## RbIO3(11-20) (R3m) covered by SrTiO3(110) (Pm-3m)
r²SCAN+rVV10 results
ideal work of separation (W_sep): 0.71 J/m2
minimum distance across the interface d_min: 2.10 angstrom
potential step due to the interface dipole: 0.49 eV

## NbC/Si(111) Schottky contact
r²SCAN results
interfacial energy: 0.89 J/m2

## B-doped ScSi(010)/Si(001) interface (B on Si site), 1.69·10¹⁴ at./cm²
r²SCAN results
remark: another sort of site lies lower; a nearly equal site gives another shift; the Fermi level reaches a band edge; a lone dopant may differ; an idealized interface; this method failed its lab check
electron Schottky barrier height: 0.06 eV
hole barrier height: 0.72 eV

## Li(110) on AlN(10−10) (wurtzite structure)
r²SCAN+rVV10 results
remark: this method failed its lab check
separation work: 1.56 J/m2
work of adhesion Wad (at most 2γ_metal): 1.10 J/m2
equilibrium wetting angle θeq: 0 deg

## a-Y0.9Si0.1O1.33N0.15 on a GaN substrate
r²SCAN with hybrid band edges results
remark: a learned potential made the glass; this method failed a lab check: barrier for electrons
ΔEc (Y0.9Si0.1O1.33N0.15 minus GaN): 1.525 eV

## amorphous Hf0.8Ti0.2O1.45N0.36 on 3C-SiC
dielectric-dependent PBE0 results
remark: a learned potential made the glass; this method failed its lab check
computed forbidden gap width of the dielectric: 4.472 eV

## LiO(10-12) (P63/mmc) covered by CdTe(110) (F-43m)
r²SCAN+rVV10 results
ideal work of separation (W_sep): 0.70 J/m2
minimum distance across the interface d_min: 2.27 angstrom
potential step due to the interface dipole: 0.59 eV

## YCuS2(100) (Pnma) covered by ZrN(100) (Fm-3m)
r²SCAN+rVV10 results
minimum distance across the interface d_min: 2.66 angstrom
potential step due to the interface dipole: -1.69 eV

## a-Al2O3 with a crystalline W3Ta metal gate
r²SCAN with HSE06 band edges results
remark: a learned potential made the glass; doubtful
Schottky barrier height for holes: 3.933 eV

## ZnSnAs2(110) (I-42d)/KI(110) (Fm-3m) heterojunction
r²SCAN+rVV10 with HSE06 band edges results
valence band lineup (ZnSnAs2 measured from KI): 2.09 eV
conduction band lineup (ZnSnAs2 measured from KI): -1.98 eV

## SiO2(amorphous)/HfO2(largely crystalline) with a layer of 75% Sm–25% Zr mixed oxide
r²SCAN results
remark: a learned potential made the glass
Vt shift: -0.406 V
added thickness: 2.757 angstrom
ΔE per cation vs. crystalline oxide: -0.102 eV

## BaTiO3(11-20) (R3m) covered by Ba3As14(010) (P21/c)
r²SCAN+rVV10 results
ideal work of separation (W_sep): 0.29 J/m2
minimum distance across the interface d_min: 1.78 angstrom
potential step due to the interface dipole: 0.52 eV

## RhAs/6H-SiC(0001) Schottky contact
r²SCAN with HSE06 band edges results
remark: this method failed its lab check
Schottky barrier height for electrons: 1.04 eV
Schottky barrier height for holes: 1.87 eV

## RbAlF4(100) (P4/mbm) covered by Ti2AlC(0001) (P63/mmc)
r²SCAN+rVV10 with HSE06 band edges results
remark: this method failed a lab check: a barrier's change between two metals on one substrate
Schottky barrier height for electrons: 2.36 eV
Schottky barrier height for holes: 7.30 eV

## SrV2O6(100) (Pnma) covered by Cr2AlC(0001) (P63/mmc)
r²SCAN+rVV10 results
minimum distance across the interface d_min: 1.89 angstrom
potential step due to the interface dipole: -1.87 eV

## F-43m CdS(100) on I-42d MgSiAs2(001), fit 2
HSE06 results
remark: not checked against measurements
valence band lineup (CdS measured from MgSiAs2): -0.93 eV
conduction band lineup (CdS measured from MgSiAs2): -0.58 eV